Simulation summary

We ran DFT-PBE on a sheet of Y2S3 and found that its average nearest-neighbour interatomic distance is 2.686 Å, its thickness between the outermost atoms is 6.040 Å, its a is 4.019 Å and its mean radius of the first coordination shell around the sulfur site is 2.779 Å. We ran DFT-PBE on Ge3Si5C5Sn3 (R3m) (+4.5% biaxial strain in the (0001) plane, other dimensions held) and found that its average nearest-neighbour interatomic distance is 2.140 Å, its distance from carbon to the closest atom in its first coordination shell is 1.906 Å and its first-shell C bond distance (max.) is 2.284 Å. We ran DFT-PBE on LaYCo4P4 (C2/m) (+2% biaxial strain in the (001) plane, other dimensions held) and found that its average nearest-neighbour interatomic distance is 2.409 Å, its distance from cobalt to the closest atom in its first coordination shell is 2.220 Å and its first-shell Co bond distance (max.) is 2.296 Å. We ran DFT-r2SCAN on TaNbO5 (Cm) (+2.25% shear strain between [100] and [010]) and found that its average nearest-neighbour interatomic distance is 1.875 Å, its distance from tantalum to the closest atom in its first coordination shell is 1.844 Å and its first-shell Ta bond distance (max.) is 2.175 Å. When VSnN2 (R-3m) (in the unit cell of PbVN2) is calculated with DFT-PBEsol, the average nearest-neighbour interatomic distance is 2.209 Å and the ⟨dNN⟩ (Sn site, 12-fold coordination) is 2.893 Å. When Ti3Mn3Sn2 (P-6m2) (+1% uniaxial strain along [0001], other dimensions held) is calculated with DFT-PBE (remark: doubtful), the average nearest-neighbour interatomic distance is 2.792 Å, the distance from titanium to the closest atom in its first coordination shell is 2.753 Å and the first-shell Ti bond distance (max.) is 3.067 Å. When Sn5Ge11 (Pm) (+1.6% biaxial strain parallel to (001), zero out-of-plane strain) is calculated with DFT-r2SCAN, the average nearest-neighbour interatomic distance is 2.541 Å, the distance from germanium to the closest atom in its first coordination shell is 2.461 Å and the first-shell Ge bond distance (max.) is 2.682 Å. When MoB (I41/amd) (-2.4% biaxial strain in the (001) plane, other dimensions held) is calculated with DFT (LDA), the average nearest-neighbour interatomic distance is 2.032 Å, the distance from boron to the closest atom in its first coordination shell is 1.815 Å and the first-shell B bond distance (max.) is 1.815 Å. When In4PAs3 (R3m) (+4.5% biaxial strain parallel to (0001), zero out-of-plane strain) is calculated with DFT-PBEsol, the average nearest-neighbour interatomic distance is 2.657 Å, the distance from indium to the closest atom in its first coordination shell is 2.590 Å and the first-shell In bond distance (max.) is 2.714 Å. We ran DFT-PBE on Ti3Pt3GeSi2 (P-6) (on the lattice of Ti3Co3GeSi2) and found that its average nearest-neighbour interatomic distance is 2.383 Å and its ⟨dNN⟩ (Pt site, 12-fold coordination) is 2.652 Å. When NbTaNa2O6 (R3) (+1.5% axial strain along [0001] at fixed cross-section) is calculated with DFT-PBE, the average nearest-neighbour interatomic distance is 2.024 Å and the first-shell Na bond distance (max.) is 2.589 Å. When Cd3Na2Te4 (P-43m) (in the unit cell of Na2Mg3Te4) is calculated with DFT (LDA), the average nearest-neighbour interatomic distance is 2.850 Å and the ⟨dNN⟩ (Cd site, 4-fold coordination) is 2.854 Å. We ran DFT-PBEsol on Cu2VGe (P4/mmm) (in the unit cell of VZn2Ge) and found that its average nearest-neighbour interatomic distance is 2.633 Å and its ⟨dNN⟩ (Cu site, 12-fold coordination) is 2.692 Å. We ran DFT-PBEsol on a nanosheet of Sn3CuO4 (uniaxially strained in-plane by +6%, normal to a shortest lattice vector) and found that its average nearest-neighbour interatomic distance is 2.069 Å, its thickness between the outermost atoms is 2.297 Å, its distance from copper to the closest atom in its first coordination shell is 1.954 Å, its first-shell Cu bond distance (max.) is 1.954 Å and its in-plane lateral strain is -0.477 %. We ran DFT-PBE on MoVN2 (P-6m2) (on the lattice of MoNbN2) and found that its average nearest-neighbour interatomic distance is 2.188 Å and its ⟨dNN⟩ (V site, 6-fold coordination) is 2.183 Å. We ran DFT-PBEsol on γ-titanium aluminide (+2.4% biaxial strain parallel to (100), zero out-of-plane strain) and found that its average nearest-neighbour interatomic distance is 2.793 Å, its distance from titanium to the closest atom in its first coordination shell is 2.793 Å and its first-shell Ti bond distance (max.) is 2.877 Å. When NbZr2HfO8 (P-4m2) (+1.5% biaxial strain parallel to (001), zero out-of-plane strain) is calculated with DFT-PBE, the average nearest-neighbour interatomic distance is 2.078 Å, the distance from zirconium to the closest atom in its first coordination shell is 2.087 Å and the first-shell Zr bond distance (max.) is 2.089 Å. When TaFeSr2O6 (P4/mmm) (+2.25% [100]/[001] shear strain) is calculated with DFT-PBEsol, the average nearest-neighbour interatomic distance is 2.090 Å, the distance from tantalum to the closest atom in its first coordination shell is 1.960 Å and the first-shell Ta bond distance (max.) is 1.962 Å. We ran DFT-PBEsol on Zn3SSe2 (P3m1) (+1% axial strain along [1-100] at fixed cross-section) and found that its average nearest-neighbour interatomic distance is 2.385 Å, its distance from zinc to the closest atom in its first coordination shell is 2.326 Å and its first-shell Zn bond distance (max.) is 2.449 Å. When MoTaSe2Te2 (P-6m2) (+3.6% biaxial strain parallel to (0001), zero out-of-plane strain) is calculated with rev-vdW-DF2, the average nearest-neighbour interatomic distance is 2.703 Å, the distance from tantalum to the closest atom in its first coordination shell is 2.793 Å and the first-shell Ta bond distance (max.) is 2.793 Å. When PbSi5C5Sn (Cm) (on the lattice of GeSi5C5Sn) is calculated with DFT-PBEsol, the average nearest-neighbour interatomic distance is 1.943 Å and the ⟨dNN⟩ (Pb site, 4-fold coordination) is 2.412 Å. When Ni6PtFe (P4/mmm) (+1.12% [100]/[001] shear strain) is calculated with DFT-PBEsol, the average nearest-neighbour interatomic distance is 2.458 Å, the distance from nickel to the closest atom in its first coordination shell is 2.439 Å and the first-shell Ni bond distance (max.) is 2.578 Å. When ZrAl3 (zirconium trialuminide) (Pm-3m) (in the unit cell of RhAl3) is calculated with DFT-PBE, the average nearest-neighbour interatomic distance is 2.739 Å and the ⟨dNN⟩ (Zr site, 12-fold coordination) is 2.739 Å. We ran PBE+D3(BJ) on TaWSe3Te (P3m1) (-2.4% axial strain along [11-20] at fixed cross-section) and found that its average nearest-neighbour interatomic distance is 2.587 Å, its distance from selenium to the closest atom in its first coordination shell is 2.541 Å and its first-shell Se bond distance (max.) is 2.574 Å.